Calculated properties

ScCl3_ad on the Al3Sc(111) facet terminated by both Al and Sc and already bearing CH3CH(CH2)CH3 at a surface density of 3.4 nm⁻², surface cell area 1.16 nm² by rev-vdW-DF2 (remark: the layer rearranges into a higher form than its reference, and a lower one may exist) -> d(Sc_ads–Al_surf), shortest 2.84 Å, d(Cl_ads–Sc_surf), shortest 2.61 Å, longest scandium-chlorine bond length in the adsorbate 2.49 Å